LDA predicts that GeCu₂O₄ in No. 15 (+2.4% uniaxial strain along [100], other dimensions held) has a magnetic moment per atom of 0.00 μ_B/atom.
HSE06 gives the cobalt titanium nickel nitride CoTiNi₂N in No. 123 (remark: doubtful) a magnetic moment per atom of 0.14 μ_B/atom.